Calculated properties

the gas-phase dissociative ionization e⁻ + Te(NMe2) → Te⁺ + NMe2 + 2 e⁻ by B2GP-PLYP-D3(BJ)//ωB97X-D3(BJ) (remark: not checked against measurements) → thermochemical threshold E_th(0 K) 10.80 eV
the gas-phase dissociative electron attachment e⁻ + ZnMe(NC4H8) → Zn(NC4H8)⁻ + CH3, ligand: pyrrolidino by r²SCAN-D4//ωB97X-D3(BJ) (remark: not checked against measurements) → thermochemical threshold E_th(0 K) 1.64 eV
dissociative attachment of a free electron to IrO2H (gas phase, products Ir(O)H⁻ and O) by PBE0-D3(BJ)//ωB97X-D3(BJ) (remark: not checked against measurements) → thermochemical threshold E_th(0 K) 3.72 eV
the gas-phase ion-pair formation e⁻ + ZnEt(OMe) → Zn(OMe)⁻ + C2H5⁺ + e⁻ by ωB97M-V//ωB97X-D3(BJ) (remark: not checked against measurements) → thermochemical threshold E_th(0 K) 9.26 eV
electron-impact ion-pair formation from gas-phase HNiPr2 giving rearranged (CH3)2CHNHCH(CH2)CH3⁺ and H⁻, parent molecule: diisopropylamine by B2GP-PLYP-D3(BJ)//ωB97X-D3(BJ) (remark: not checked against measurements) → thermochemical threshold E_th(0 K) 7.97 eV
gas-phase ion-pair formation e⁻ + SnMe3Et → SnMe3⁻ + C2H5⁺ + e⁻ by B2GP-PLYP-D3(BJ)//ωB97X-D3(BJ) (remark: not checked against measurements) → thermochemical threshold E_th(0 K) 9.28 eV
gas-phase dissociative ionization e⁻ + SbMe → Sb⁺ + CH3 + 2 e⁻ by CCSD(T)//ωB97X-D3(BJ) (remark: not checked against measurements; an atom's spin-orbit lowering may be too small) → thermochemical threshold E_th(0 K) 10.68 eV
gas-phase dissociative electron attachment e⁻ + SiMeF2 → SiMeF⁻ + F by CCSD(T)//ωB97X-D3(BJ) (remark: not checked against measurements) → thermochemical threshold E_th(0 K) 4.81 eV